First-principles data

HISS+SOC predicts that SrAgNiZn [R3m] (constrained to the SrIrNiZn lattice) has a calculated band gap of 0.00 eV.